Calculated properties

* tetragonal HfO2: r2SCAN electronic permittivity by r2SCAN 4.73; vs experiment: HfO2 (phase not stated): electronic permittivity 4 (refractive index squared)
* Ca8TeS7 (space group Fm-3m, #225): r2SCAN electronic permittivity by r2SCAN 4.79
* SiO2 (space group Pn-3m, #224): r2SCAN electronic permittivity by r2SCAN 3.12; vs experiment: SiO2 (amorphous): electronic permittivity 2.1